{"compound": "K3Ta2PbO9", "space_group": "P-3m1", "method": "LDA", "mean density of states in a window of roughly ±0.4 eV centred on EF [states/eV per atom]": 0.429}
{"compound": "K3HfTa2O9", "space_group": "P-3m1", "method": "r2SCAN-L", "mean density of states in a window of roughly ±0.4 eV centred on EF [states/eV per atom]": 0.411}
{"compound": "Ca2Ag2AlGa5", "space_group": "Amm2", "method": "PBEsol", "enthalpy of formation [eV per atom]": -0.35}
{"compound": "Al2Se3", "space_group": "Cmc21", "method": "LMBJ", "hole eff. mass (directional harmonic avg.) [m_e]": 0.888}
{"compound": "Ca3IrIn3Ge2", "space_group": "P31m", "system": "Si replacing Ge (Si_{Ge}), 1/6 substitution", "method": "r²SCAN", "mean density of states in a window of roughly ±0.4 eV centred on EF [states/eV per atom]": 0.491}
{"compound": "MgHgTe2", "space_group": "I-42d", "system": "(110) surface, d_slab = 6.8 Å", "method": "PBEsol", "ionization potential (IP) [eV]": 5.31}
{"compound": "Si4CGe3", "space_group": "I-42m", "system": "(100) surface, 10.5 Å film", "method": "HSE06", "remark": "doubtful: it includes the strain energy of another functional's geometry", "γ_surf [J/m²]": 1.52}
{"compound": "MgCu2SnTe4", "space_group": "P-42m", "system": "I replacing Te (I_{Te}), 1/16 substitution", "method": "r²SCAN", "energy of substitution [eV]": 0.07}
{"compound": "MgTeMoO6", "space_group": "P21212", "system": "2D form, 2 layers thick", "method": "r2SCAN+rVV10", "average nearest-neighbor distance [Å]": 1.841, "distance between the outermost atomic planes [Å]": 16.37, "average interlayer spacing [Å]": 8.833}
{"compound": "Ni2GeSi", "space_group": "Pmc21", "system": "(010) surface, d_slab = 5.6 Å", "method": "PBEsol", "work function [eV]": 4.45}
{"compound": "Ca4AsBiO", "space_group": "I4mm", "system": "F replacing O (F_{O}), 1/5 substitution", "method": "HSE06", "energy of substitution [eV]": 1.00}
{"compound": "Ca2PdAu", "space_group": "Fm-3m", "method": "PET-OMAD-S (machine-learned potential)", "enthalpy of formation [eV per atom]": -0.68}
{"compound": "Mn2Al5", "space_group": "R-3m", "system": "neutral Mn vacancy (V_{Mn}), simulation box of 28 atoms", "method": "vdW-DF-cx", "mean density of states in a window of roughly ±0.4 eV centred on EF [states/eV per atom]": 0.458}
{"compound": "Co5Ni3Ag2", "space_group": "P3m1", "system": "Rh substituting for Co (site 5 of 5), 20% Rh", "method": "r²SCAN", "mean density of states in a window of roughly ±0.4 eV centred on EF [states/eV per atom]": 0.813, "spin polarisation near the Fermi level [%]": -61.89, "total magnetic moment per cell [Bohr magnetons]": 10.4, "max. atomic spin moment ms [Bohr magnetons]": 2.072}
{"compound": "Ni8InSn2", "space_group": "Immm", "system": "(001) surface, 16.4 Å film", "method": "HISS", "remark": "doubtful: it includes the strain energy of another functional's geometry", "γ_surf [J/m²]": 1.92}
{"compound": "Na2Fe2OSe2", "space_group": "I4/mmm", "system": "(100) surface, d_slab = 6.0 Å", "method": "PBEsol", "γ_surf [J/m²]": 0.60}